First-principles data

crystal  symmetry  system  method  remark  result  lab value
Sr2CN2Cl2  C2/m  S substituting for N, 25% S  PBE0@PBE  -  calculated gap between filled and empty levels 2.775 eV; net spin moment of the cell 1 μB; largest spin moment on one atom 0.127 μB  -
tetragonal Ni3CoFe8Mn4  I4mm, #107  -  MEAM (force field)  -  volume 11.7 Å³/atom  -
monoclinic GaIn3P4  Cm, #8  neutral Ga-on-P antisite defect (site 2 of 4), periodic cell with 32 atoms  PBE  -  mean outward shift of the defect site's first shell of neighbours 0.070 Å; largest shift of a host atom 0.122 Å  -
tetragonal Ca2H2ClBr  P4mm, #99  Se substitutional on Cl, substituted fraction x = 1/4  HSE06  -  calculated widest gap near the Fermi level 2.821 eV; calculated gap between filled and empty levels 1.009 eV; net spin moment of the cell 0.999 μB; largest spin moment on one atom 0.457 μB  -
RuAl2N3  Pmmn  (010) surface, 8.3 Å film  PET-OMAD-S (machine-learned potential)  -  surface energy 1.19 J/m2  -
tetragonal FeTe  P4/nmm  sheet, 1 layer  MACE-MPA-0 (machine-learned potential)  doubtful: it includes the strain energy of another functional's geometry  energy of formation -0.06 eV/atom  -
rhombohedral Zn2SSe(11-20) surface  R3m, #160  7.8-Å-thick slab  PBEsol  -  surface energy 0.43 J/m2  -
InScYN3  -  slab cut parallel to the (110) plane, thickness ≈ 10 Å  LDA  -  electron affinity 3.39 eV  -
monoclinic Zn2Cd3S5  Cm, #8  -  HSE06@PBE  -  calculated band gap 2.40 eV  -
Hf2CH  R-3m  -  LDA  -  density of states within about 0.2 eV of the Fermi level 0.481 states/eV per atom; mean Fermi velocity 4.420 10⁵ m/s  -
MgZnSnO4  Pmc21  -  mBJ  -  hole mass (harmonic mean over directions) 4.870 m_e  -
rhombohedral Bi2Te3  R-3m, #166  ultrathin sheet, 1L  LDA  -  electron affinity 4.50 eV  Bi2Te3 (R-3m): electron affinity = 5.2 eV
tetragonal Al6WNb  P4/mmm, #123  neutral Nb vacancy, periodic cell with 32 atoms  PBEsol  -  density of states within about 0.4 eV of the Fermi level 0.413 states/eV per atom  -
tetragonal Al5Cu2Rh5Ti2  P4mm, #99  -  PBE  doubtful: it includes the strain energy of another functional's geometry  energy of formation -0.75 eV/atom  -
monoclinic SnSi4C5  Cm, #8  neutral F in an interstitial position, 30-atom supercell, elemental reference states  r²SCAN  doubtful: it includes the strain energy of another functional's geometry  defect formation energy 1.30 eV  -
Ni4AgCuSn2  P4/mmm  -  PBEsol  -  volume 13.5 Å³/atom  -